orthorhombic In4N2AsSb in Pmm2, #25, neutral As monovacancy, supercell size: 32 atoms by LDA -> DOS near E_F (about ±0.4 eV) 0.200 states/eV per atom
tetragonal RhRuCaC2(100) in I-4m2, #119, slab thickness = 3.7 Å by HSE06 -> DOS near E_F (about ±0.2 eV) 0.249 states/eV per atom
trigonal Ni2SnSe3(0001) in P-3m1, #164, slab thickness = 5.1 Å by PBEsol -> surface energy γ 0.37 J m⁻²
CuAg2Mg, (100)-oriented film, ~10 Å slab cut parallel to {110} of the tetragonal parent structure, with Au occupying the outermost Ag sites by LDA -> work function 4.54 eV
tetragonal Pt7MnSi2 in I4/mmm, #139 by PET-OMat-S (machine-learned potential) (remark: not the ground state) -> bulk modulus B 199 GPa
rhombohedral W2Ba3O9 in R-3m, #166, Ca replacing Ba (site 1 of 2), 1/12 substitution by r2SCAN+SOC -> substitutional energy 0.50 eV
trigonal Co2CdF6(10-11) in P-31m, #162, slab thickness = 13.2 Å by r2SCAN+rVV10 -> CBM depth below vacuum 4.24 eV
Hf2SnGeO8 in Pm, Ga substituting for Sn, 1 in 4 by r2SCAN+D3(BJ)-ATM -> substitutional energy 1.70 eV
trigonal Ta2CN in P-3m1, #164 by MGGAC -> DOS near E_F (about ±0.4 eV) 0.424 states/eV per atom
orthorhombic CdCa2AsSb(100) in Cmc21, #36, slab thickness = 4.4 Å by HSEsol -> valence band maximum below the vacuum level 3.96 eV
Ag3NO3Se in R3c, Mn substituting for Ag, 1 in 12 by r²SCAN -> unit-cell parameter a 8.529 angstrom, cell length c 11.33 angstrom, average distance from the dopant site to its 2 nearest neighbors 2.051 angstrom, atomic volume change ΔΩ/Ω_0 -1.280 %
hexagonal Al2PdPtZr2 in P-6m2, #187 by r2SCAN+rVV10 -> DOS near E_F (about ±0.4 eV) 0.591 states/eV per atom